Simulation summary

* (100)-oriented MgO with a clean surface, ligand transfer O* + SOF2 → O-SOF* + F*, which hands F to a top Mg atom (originally bonded to 5 O), 1.41 nm² surface cell: RPBE//r2SCAN+rVV10 (remark: not checked against measurements; a halogen has also taken the site of a surface O; its electronic state is in doubt; other bonds change too) ΔE from the separated reactants to the product -0.63 eV
* FeSi-type ruthenium monosilicide in P213, cubic, interstitial manganese: DD-RSH-CAM (remark: an unsure finite-size correction; a lower state may be missing; spin-orbit coupling matters here, and is left out; less sure for a partly filled d or f shell; a charge may not be stable; this method missed its lab check) ε(+/2+) − Ev 0.17 eV, Ec − ε(+/2+) 0.29 eV, ε(0/+) − Ev 0.21 eV, Ec − ε(0/+) 0.26 eV, ε(-/0) − Ev 0.24 eV, Ec − ε(-/0) 0.23 eV
* H2 adsorbed on Si-terminated IrSi(011) (axes b < a < c) precovered with 15.3 Si per nm², 1.57 nm² cell: rev-vdW-DF2 (remark: this method missed its lab check on clean surfaces; a stray imaginary mode, so a lower structure may lie near; the layer is metastable) adsorption energy ΔE_ads (exothermic negative) -0.08 eV, change in adsorbate binding energy from the clean surface (positive = weakened, negative = strengthened) -0.02 eV
* CH3N(ads) → CH2N(ads) + H(ads) on Al/Cu-terminated η2-CuAl(001) in the b < c < a axis setting: optB88-vdW//rev-vdW-DF2 (remark: not checked against measurements) reaction energy relative to isolated adsorbed species, without coadsorbate interactions 0.18 eV
* INT2, aqueous Si–N bond cleavage of silicon nitride cluster Si(NH2)(OH)2–N(SiH3)2 by H3PO4 with H3O⁺, 3 further explicit waters, etchant at 1 mol/L, its parts already together, associative path; at this point: adduct: ωB97M-V/SMD//B3LYP-D4 Si-N Wiberg bond order (bond to the leaving group) 0.44, q_IAO(central Si) 1.85 e, IAO-derived partial atomic charge on the N being displaced -1.10 e
* the reaction CCHCHCHC* → CHCHC* + CHC* on Sc/Si-terminated ScSi(010) (axes c < a < b): r2SCAN+rVV10//rev-vdW-DF2 (remark: the same calculation in rev-vdW-DF2 missed its lab check; a much lower path may exist) forward barrier Ea,fwd, referenced to the adsorbed reactant 1.76 eV
* diamond (carbon), substitutional silver impurity, charge -2, spin 1/2, about Cs symmetry, nucleus: C with 3 C at 1.47 to 1.49 Å and 1 Ag at 1.90 Å, 3.05 Å from the atom with the most spin, mean of 2 alike: HSE ¹³C hyperfine A-tensor eigenvalue closest to zero -1.70 MHz, intermediate-magnitude principal value of the ¹³C hyperfine tensor -2.54 MHz, largest-magnitude principal value of the ¹³C hyperfine tensor 23.9 MHz, part of the ¹³C hyperfine constant a_iso due to core-electron spin polarization -9.89 MHz
* monoclinic zirconia, complex of a calcium-on-zirconium substitution and a fluorine-on-oxygen substitution, charge 0, spin 1/2, on the O site with 3 Zr at a mean 2.09 Å, about C1 symmetry, nucleus: Zr with 7 O at 2.05 to 2.30 Å, 4.03 Å from the atom with the most spin: HSE (remark: this charge is never the stable one) Voronoi spin population of the atom 0.006 electrons, Ns↑ − Ns↓ in the atom's PAW sphere 0.001 electrons, net p-electron spin within the atom's projector augmented-wave sphere 0.002 electrons, atomic d spin population ρd (PAW sphere) 0.002 electrons
* the fifth transition state in the aqueous cleavage of the Si-O bond of Si(NH2)3-OSiH3 (a cluster model of silicon oxynitride) by H2PO4⁻, 3 further explicit waters, etchant at 1 mol/L, associative path; at this point: H transfer: B3LYP-D4/C-PCM d(Si–O) for the bond to the leaving group 1.744 angstrom, modulus of the imaginary frequency ωi 50 cm⁻¹
* aqueous cleavage of the Si-Si bond of SiF3-SiH2PH2 (a cluster model of phosphorus-doped silicon) by HF2⁻, 3 additional explicit water molecules, 1 M etchant, associative mechanism: DLPNO-CCSD(T)/CBS//B3LYP-D4 plus ωB97M-V/SMD solvation (remark: this method missed its lab check) effective activation Gibbs energy at 25 °C (maximum rise above the lowest preceding minimum, reactants included) 59.7 kJ/mol, common logarithm of the transition-state theory (TST) rate per bond per second in 1 molar etchant at 25 °C 2.3
* non-crystalline In-Ga oxide of metal composition In:Ga = 1:5, O atom (bonded to 3 Ga; 3.01 Å from the defect) at an O vacancy holding one H (charge -1; as H on metal; the missing O was bonded to 4 Ga; nearest metals Ga at 1.4 Å, Ga at 1.8 Å, Ga at 2.3 Å, Ga at 2.5 Å and Ga at 3.3 Å): LAK on r2SCAN geometries (remark: such values missed their lab check; a learned potential made the glass; it may ionize in a larger cell; metals trap two of the electrons, and in HSE06 such forms are almost never as stable as charge +1) ¹⁷O QCC (C_Q) 4.58 MHz
* one In atom on free-standing pristine monolayer 1H-WSe2, at 6% biaxial tension: rev-vdW-DF2 on r2SCAN+rVV10 geometries (remark: not checked against measurements) through-plane migration barrier across the sheet from the landing site 3.02 eV
* Cu at the Ir(111)/TiN(001) coincidence interface, 1 solute per 1.02 nm², 16:11 surface unit cell match, twist angle 4.3°, TiN strain 3.6% and 0.3%: GGA-PBEsol (remark: the same calculation in r2SCAN missed its lab check; an idealized interface, with no sites tried inside the TiN) change in ideal work of separation per segregant atom, Rice-Wang thermodynamic model, segregant on the TiN fracture surface (negative if embrittling) 2.09 eV
* an O vacancy with added Cl near the interface of SiO2 on Si(001) (model 2), 0.8 Å into the Si from interface 1: HISS (remark: one site in one model; shallow levels aren't counted; the passivant doesn't stay bonded at the defect) stable charge state at the Si VBM 1 e, q(EF = EC), Si -1 e
* a-In–Ga–Zn–O with cation ratio In:Ga:Zn = 10:1:1, In atom (with a share of the trapped electrons; neighbours O at 2.04, 2.17, 2.27, 2.39 and 2.56 Å; nearest metal Ga at 2.90 Å; 1.94 Å from the defect) at an O vacancy (charge 0; the missing O was bonded to 3 In and 1 Ga; nearest metals Ga at 1.7 Å, In at 1.9 Å, In at 2.4 Å, In at 2.9 Å and In at 3.5 Å): r²SCAN (remark: not checked against measurements; a learned potential made the glass; with the core hole its sign may differ) initial-state indium 1s core-electron binding energy minus its mean value in the film without defects 0.29 eV, In 1s binding energy shift in the initial-state approximation, relative to the same atom without the defect 0.39 eV
* a single Co adatom on Nb(100): r2SCAN+rVV10 minimum adatom–Nb distance at the TS of the lowest-barrier hop 2.26 angstrom, hTS of the easiest hop (zero at the clean surface's outermost atom) 0.91 angstrom, Bader charge in the transition state (TS) of the easiest hop -0.80 e, adatom spin moment magnitude (Hirshfeld) at the lowest-barrier hopping saddle point 1.34 Bohr magnetons
* sapphire (alumina), complex of a nitrogen-on-oxygen substitution and a zirconium-on-aluminum substitution, q = -1, point group C1: HSE06 at r2SCAN's lattice mean N–Al distance (defect N to 2 Al neighbours) 1.834 angstrom
* non-crystalline Ga-Zn oxide of metal composition Ga:Zn = 1:5, Zn atom (bonded to 4 O; 2.78 Å from the defect) at interstitial H (charge -1; as H on metal; nearest metals Zn at 1.8 Å, Zn at 1.8 Å, Zn at 2.6 Å, Zn at 2.8 Å and Zn at 2.8 Å): HSE06 on r2SCAN geometries (remark: such values missed their lab check; a learned potential made the glass; usually not the lowest form at this charge) ⁶⁷Zn quadrupolar coupling constant C_Q -15.5 MHz
* Si–N bond rupture upon HF attack on the silicon nitride model compound Si(NHSiH3)2(NH2)-NHSiH3 in aqueous media, 3 additional explicit water molecules, 1 M etchant, associative mechanism: r2SCAN-D4/SMD//B3LYP-D4 (remark: this method missed its lab check) Gibbs free energy of the second intermediate (adduct) relative to the separated reactants at 25 °C 15.5 kJ/mol, Gibbs free energy of TS3 (H transfer) relative to the separated reactants at 25 °C 17.7 kJ/mol, Gibbs free energy of the third intermediate (adduct) relative to the separated reactants at 25 °C -11.7 kJ/mol
* hafnon (hafnium silicate), complex of a nitrogen-on-oxygen substitution and silicon on the hafnium site, charge 0, spin 1/2, about Cs symmetry, nucleus: O with 1 Si at 1.59 Å and 1 Hf at 1.99 Å, 2.83 Å from the atom with the most spin, mean of 2 alike: r2SCAN on HSE06 geometries electric quadrupole interaction constant eQV_zz/h of O-17 -3.48 MHz, Voronoi spin population of the atom 0.009 electrons
* a-In–Ga–Zn–O with cation ratio In:Ga:Zn = 5:1:6, In atom (bonded to 5 O; 3.14 Å from the defect) at interstitial H (charge -1; as H on metal; nearest metals Zn at 1.7 Å, Zn at 1.8 Å, Zn at 2.9 Å, Zn at 2.9 Å and In at 3.1 Å): r²SCAN (remark: not checked against measurements; a learned potential made the glass; usually not the lowest form at this charge; without the cell's charged background, about 0.2 eV higher per unit of positive charge; with the core hole its sign may differ) initial-state indium 1s core-electron binding energy minus its mean value in the film without defects -0.14 eV, In 1s binding energy shift in the initial-state approximation, relative to the same atom without the defect 0.00 eV
* buckled-dimer Si0.5Ge0.5(100)p(2×2) surface without adsorbates, surface Si atom (bonded to 2 Si and Ge, and to C of the adsorbate; 0.7 Å below the adsorbate-free surface's top heavy atom) beside reacted Mo(CO)6 (split into C5MoO5 (on Ge and Si) and CO (on Si)), coverage = 0.82/nm2: r2SCAN+rVV10 (remark: one random arrangement of the alloy; other products may be lower) bonded Si–Si distance 2.38 angstrom, internuclear distance of the silicon-germanium bond 2.54 angstrom, Si–C bond length to the adsorbate 1.84 angstrom
* Zr at the coincidence interface of Ir(111) with Ta-terminated WC-type TaN(0001), one solute atom per 1.02 nm², matched at 16:13 surface cells, rotated by 13.9°, TaN strained by 2.7% and 2.7%: RPBE (remark: not checked against measurements; an idealized interface, with no sites tried inside the TaN) lowest segregation energy, referenced to a substitutional site in bulk Ir (negative values favour segregation) 0.00 eV
* monoclinic HfO2 in P21/c, Ba on Hf's site next to a vacancy of O, charge +1, spin 1/2, on the O site with 3 Hf at a mean 2.08 Å, about C1 symmetry, nucleus: Hf with 7 O at 2.01 to 2.27 Å, 4.07 Å from the atom with the most spin: HSE (remark: this charge is never the stable one) Voronoi spin population of the atom 0.002 electrons, atomic d spin population ρd (PAW sphere) 0.001 electrons
* interstitial O in a non-crystalline In-Ga-Zn mixed oxide (In:Ga:Zn = 3:2:1 by moles of metal), site hosting a peroxide (O–O) dimer at q = 0, O neighbours In at 2.11, 2.34, 2.56 Å and O neighbours In at 2.17, 2.26, 2.31 Å: HSE06 (relaxed in HSE06) (remark: a learned potential made the glass; not checked against measurements, and a related check on crystals missed; one site in one model; includes a lasting rearrangement of the glass) Ec − ε(-/0) 0.75 eV
* monoclinic gallium oxide, complex of a lithium-on-gallium substitution and a tin-on-gallium substitution, minimum-energy configuration at every charge state: DD-r2SCAN (remark: the supercell may bias an open shell's anisotropy; not checked against measurements) P_min (q = 0), lowest principal value of the elastic dipole tensor Pij (P > 0 for expansion) 8.0 eV, middle principal value of the elastic dipole tensor Pij at q = 0 (positive = expands the crystal) 11.1 eV, largest principal value of the elastic dipole tensor in charge state 0 (positive for lattice expansion) 12.6 eV
* TaN(001)/amorphous HfO2/TaN(001) with an excess of 4.8 O atoms nm⁻², Hf atom (bonded to 6 O at 2.06 to 2.36 Å and 1 N at 2.51 Å; 2.6 Å from the defect's centre; 2.9 Å into the amorphous HfO2 from the electrode's outer plane) at H on O's site (1.9 Å into the amorphous HfO2 from the electrode's outer plane) in a stack: LAK ΔSCF on r2SCAN geometries (remark: atoms' shifts narrowly missed their lab check; one small model of the interface; the stack has a lower, rebuilt form; includes a wider rearrangement of the stack; atoms move off their sites; the oxide's binding energies are probably too high) Hf 4f binding-energy shift from gaseous HfF4 (Fermi-level reference for the solid, vacuum-level reference for the gas) -7.95 eV
* Cl atom loss from gaseous AlCl3(thf) upon electron attachment to leave AlCl2(thf)⁻ as weakly associated fragments, thf: tetrahydrofuran: CCSD(T)//ωB97X-D3(BJ) (remark: not checked against measurements) thermodynamic threshold (T = 0 K) 3.91 eV
* the aqueous cleavage of the Ti-O bond of Ti(OH)3-OSi(OH)3 (a cluster model of a silicate of Ti) by H2O2 (keeping its O-O bond), 3 further explicit waters, etchant at 1 mol/L, a path on which the metal first binds the new group: r2SCAN-D4/SMD//B3LYP-D4 (remark: this method missed its lab check; includes the metal's uptake of water; the metal may hold too few waters; forms with a further bridge, which can be much lower, were left out) free energy of intermediate 3 with respect to the isolated reactants at 25 °C (bond not yet cleaved, metal bearing a new group other than water) -56.3 kJ/mol, Gibbs free energy of the fourth transition state (H transfer) relative to the separated reactants at 25 °C -23.5 kJ/mol, ΔG(INT4) vs. separated reactants, bond intact and a new non-water ligand on the metal, 25 °C -31.4 kJ/mol, Gibbs free energy of the fifth transition state (Ti–O bond cleavage) relative to the separated reactants at 25 °C -18.8 kJ/mol, ΔGPC relative to isolated reactants (T = 25 °C) -31.5 kJ/mol
* alpha-WB in I41/amd, (101) top surface, current along [010], single crystal with fully diffuse surfaces: r2SCAN + a Boltzmann size-effect model (remark: not checked against measurements; its bulk resistivity comes from a calculation that missed its lab check) resistivity of a 5 nm wide square wire at 295 K 31.6 μΩ cm, resistivity of a 10 nm wide square wire at 295 K 22.3 μΩ cm, resistivity of a 20 nm wide square wire at 295 K 17.6 μΩ cm
* non-crystalline In-Zn oxide of metal composition In:Zn = 2:1, O atom (bonded to 3 In and 1 Zn; 1.78 Å from the defect) at interstitial H (charge -1; as a hydroxyl; nearest metals Zn at 2.4 Å, In at 2.6 Å, In at 2.7 Å, Zn at 2.8 Å and In at 2.9 Å): HSE06 on r2SCAN geometries (remark: such values missed their lab check; a learned potential made the glass; it may ionize in a larger cell; metals trap two of the electrons, and in HSE06 such forms are almost never as stable as charge +1; includes a lasting rearrangement of the glass) ¹⁷O QCC (C_Q) 1.80 MHz
* diamond-cubic Ge in Fd-3m, interstitial Ti, at the measured lattice, charge +2, spin 1, about C3v symmetry, nucleus: Ge with 4 Ge at 2.44 to 2.57 Å and 1 Ti at 2.58 Å, 2.58 Å from the atom with the most spin, mean of 3 alike: DD-PBE0 on HSE06 geometries Voronoi spin population of the atom 0.020 electrons